compound	space group	system	theory	result
tetragonal CaYS2	P4/mmm	-	r²SCAN	ρ_calc 3.680 g/cm3; average nearest-neighbor distance ⟨dNN⟩ 2.791 angstrom; a-axis lattice constant 3.951 angstrom; length of lattice vector c 5.582 angstrom; mean separation ⟨d⟩ between sulfur and its 6 closest neighbors 2.793 angstrom
triclinic Li3AgH4Se2S2	P1	1/1 SL	r²SCAN	V/N 17.5 Å3/atom